Task: estimate the r2SCAN result for the (110) Ti6In2N surface in I4/mmm, tetragonal (outermost layer Ti2In2, subsurface Ti4N).
Answer: work function 4.16 eV